Computed values

| Formula | Case | Method | Remark | e²qQ/h of ²⁷Al [MHz] | Voronoi spin population of the atom [electrons] |
|---|---|---|---|---|---|
| AlN | Al-site W, charge 0, spin 3/2, about Cs symmetry, nucleus: Al with 4 N at 1.86 to 1.90 Å, 3.31 Å from the atom with the most spin, mean of 2 alike | PBEsol on HSE06 geometries | the ground state is unsure | 2.20 | 0.017 |
| θ-Al2O3 | Al vacancy defect complexed with a H interstitial defect, charge +1, spin 3/2, on the Al site with 4 O at a mean 1.77 Å, about Cs symmetry, nucleus: Al with 6 O at 1.84 to 1.96 Å, part of the defect, 3.49 Å from the atom with the most spin | DD-PBE0 on HSE06 geometries | - | -6.98 | -0.023 |